{"formula": "amorphous InGaZnO4 of low density (4.75 g/cm³)", "case": "Zn atom (neighbours O at 1.93, 1.94 and 2.02 Å; H at 1.78 and 1.80 Å; nearest metal Zn at 2.83 Å; 1.78 Å from the defect) at an O vacancy holding two H (charge +1; as two H on metals; the missing O was bonded to 1 In and 3 Zn; nearest metals Zn at 1.8 Å, In at 2.0 Å, Zn at 2.1 Å, Zn at 3.0 Å and Zn at 3.1 Å)", "xc": "LAK on r²SCAN geometries", "remark": "a learned potential made the glass; the structure isn't a minimum in HSE06; the isotropic part lacks core polarization; this form is never the stable one in HSE06", "A_iso(⁶⁷Zn) [MHz]": -54.6, "principal value of A(⁶⁷Zn) with the smallest magnitude [MHz]": -37.2, "principal ⁶⁷Zn hyperfine coupling constant of intermediate magnitude [MHz]": -55.8, "principal ⁶⁷Zn HFCC (largest in magnitude) [MHz]": -70.9}
{"formula": "amorphous GaZnO_x (Ga/Zn = 1/5)", "case": "Zn atom (neighbours O at 1.93, 1.97 and 2.03 Å; nearest metal Zn at 2.80 Å; 1.5 Å from the defect) with the most spin in its sphere at an O vacancy (charge +1; the missing O was bonded to 4 Zn; nearest metals Zn at 1.5 Å, Zn at 2.0 Å, Zn at 2.0 Å, Zn at 2.9 Å and Zn at 3.5 Å)", "xc": "HSE06 on r²SCAN geometries", "remark": "not checked against measurements; a learned potential made the glass; the isotropic part lacks core polarization; this form is never the stable one in HSE06", "A_iso(⁶⁷Zn) [MHz]": 153, "principal value of A(⁶⁷Zn) with the smallest magnitude [MHz]": 141, "principal ⁶⁷Zn hyperfine coupling constant of intermediate magnitude [MHz]": 146, "principal ⁶⁷Zn HFCC (largest in magnitude) [MHz]": 171}
{"formula": "amorphous GaZnO_x (Ga/Zn = 1/1)", "case": "Zn atom (neighbours O at 1.93, 2.10 and 2.11 Å; H at 1.58 Å; nearest metal Ga at 2.84 Å; 1.58 Å from the defect) at an O vacancy holding one H (charge 0; as H on metal; the missing O was bonded to 1 Ga and 2 Zn; nearest metals Zn at 1.5 Å, Zn at 2.1 Å, Ga at 2.7 Å, Ga at 3.0 Å and Ga at 3.4 Å)", "xc": "r2SCAN meta-GGA", "remark": "not checked against measurements; a learned potential made the glass; the isotropic part lacks core polarization; this form is never the stable one in HSE06", "A_iso(⁶⁷Zn) [MHz]": 7.7, "principal value of A(⁶⁷Zn) with the smallest magnitude [MHz]": 7.4, "principal ⁶⁷Zn hyperfine coupling constant of intermediate magnitude [MHz]": 7.4, "principal ⁶⁷Zn HFCC (largest in magnitude) [MHz]": 8.3}
{"formula": "amorphous indium gallium zinc oxide with an atomic ratio of In:Ga:Zn = 1:3:6", "case": "Zn atom (neighbours O at 1.93, 1.97 and 2.06 Å; nearest metal Ga at 2.97 Å; 1.91 Å from the defect) at an O vacancy (charge +1; the missing O was bonded to 1 Ga and 3 Zn; nearest metals Ga at 1.8 Å, Zn at 1.9 Å, Zn at 2.3 Å, Zn at 2.7 Å and Zn at 3.0 Å)", "xc": "r2SCAN meta-GGA", "remark": "not checked against measurements; a learned potential made the glass; the isotropic part lacks core polarization; this form is never the stable one in HSE06", "A_iso(⁶⁷Zn) [MHz]": 125, "principal value of A(⁶⁷Zn) with the smallest magnitude [MHz]": 116, "principal ⁶⁷Zn hyperfine coupling constant of intermediate magnitude [MHz]": 119, "principal ⁶⁷Zn HFCC (largest in magnitude) [MHz]": 141}